Calculated properties

[ωB97M-V/SMD//B3LYP-D4 with no outer waters] aqueous conversion of [Zn(C7H4O3)(H2O)4] (octahedral, singlet, ligand bound by 1 carboxyl O and 1 phenolic O) to [Zn(C7H4O3)(H2O)3] (trigonal bipyramidal, singlet, ligand bound by 1 carboxyl O and 1 phenolic O), balanced by liquid water; ligand, in any protonation state: salicylate (remark: not checked against measurements): ΔG⦵ at 25 °C = -1.1 kJ/mol
[LC-ωPBE-D3(BJ)/SMD//B3LYP-D4 with no outer waters] aqueous conversion of [VF2(OH)(H2O)3] (octahedral, triplet) to [VF2(OH)(H2O)2] (trigonal bipyramidal, triplet), balanced with H2O(l) (remark: not checked against measurements): ΔG⦵ at 25 °C = 0.6 kJ/mol
[LC-ωPBE-D3(BJ)/SMD//B3LYP-D4 with no outer waters] aqueous conversion of [Ca(C3H2O4)(OH)(H2O)5]⁻ (capped trigonal prismatic, singlet, ligand bound by 1 carboxyl O) to [Ca(C3H2O4)(OH)(H2O)4]⁻ (octahedral, singlet, ligand bound by 1 carboxyl O), balanced by liquid water; ligand, in any protonation state: malonate (remark: not checked against measurements): ΔG⦵ at 25 °C = -10.4 kJ/mol
[r²SCAN-D4/SMD//B3LYP-D4 with no outer waters] aqueous conversion of [Sr(C5H7O2)(OH)(H2O)5] (distorted dodecahedral, singlet, ligand bound by 2 carbonyl O) to [Sr(C5H7O2)(OH)(H2O)7] (capped square antiprismatic, singlet, ligand bound by 1 carbonyl O), balanced by liquid water; ligand, in any protonation state: acetylacetonate (remark: not checked against measurements): ΔG⦵ at 25 °C = 10.9 kJ/mol
[ωB97M-V/SMD//B3LYP-D4 with 12 explicit outer waters and a learned potential's vibrations] aqueous conversion of [Cu(C4H4O5)(H2O)2]⁻ (T-shaped, singlet, ligand bound by 1 carboxyl O, protonated at alcohol O) to [Cu(C4H4O5)(H2O)]⁻ (T-shaped, singlet, ligand bound by 1 alcohol OH and 1 carboxyl O, protonated at coordinated alcohol O), balanced by liquid water; ligand, in any protonation state: L-malate (remark: not checked against measurements; unsure by about 10 kJ/mol): ΔG⦵ at 25 °C = 10.0 kJ/mol
[ωB97M-V/SMD//B3LYP-D4 with no outer waters] aqueous conversion of [La(C6H5O7)(OH)(H2O)5]⁻ (square antiprismatic, singlet, ligand bound by 2 carboxyl O, protonated at alcohol O) to [La(C6H5O7)(OH)(H2O)3]⁻ (pentagonal bipyramidal, singlet, ligand bound by 1 alcohol OH and 2 carboxyl O, protonated at coordinated alcohol O), balanced by liquid water; ligand, in any protonation state: citrate (remark: not checked against measurements): ΔG⦵ at 25 °C = -18.7 kJ/mol
[PBE0-D3(BJ)/SMD//B3LYP-D4 with no outer waters] aqueous conversion of [RuO(SO4)(H2O)4] (octahedral, triplet, ligand bound by 1 sulfuryl O) to [Ru(SO4)(OH)2(H2O)3] (octahedral, singlet, ligand bound by 1 sulfuryl O), balanced by liquid water; ligand, in any protonation state: sulfate (remark: not checked against measurements): ΔG⦵ at 25 °C = 25.5 kJ/mol
[r²SCAN-D4/SMD//B3LYP-D4 with no outer waters] aqueous conversion of [Y(C6H6O7)(H2O)5]⁺ (square antiprismatic, singlet, ligand bound by 1 alcohol OH and 2 carboxyl O, protonated at carboxyl O and coordinated alcohol O) to [Y(C6H6O7)(H2O)6]⁺ (square antiprismatic, singlet, ligand bound by 2 carboxyl O, protonated at alcohol O and carboxyl O), balanced by liquid water; ligand, in any protonation state: citrate (remark: not checked against measurements): ΔG⦵ at 25 °C = 4.6 kJ/mol